Calculated properties

[r²SCAN] amorphous In-Ga-Zn-O (In:Ga:Zn = 2:3:1), O atom (bonded to 1 Ga and 2 Zn; 3.19 Å from the defect) at interstitial H (charge -1; as H on metal; nearest metals In at 2.0 Å, In at 2.0 Å, Ga at 2.6 Å, Zn at 3.2 Å and In at 3.3 Å) (remark: not checked against measurements; a learned potential made the glass; usually not the lowest form at this charge; without the cell's charged background, about 0.2 eV higher per unit of positive charge; with the core hole its sign may differ): initial-state O 1s core-level binding energy shift relative to the O average in the defect-free film = -0.17 eV, change in the atom's initial-state O 1s binding energy on introducing the defect = -0.10 eV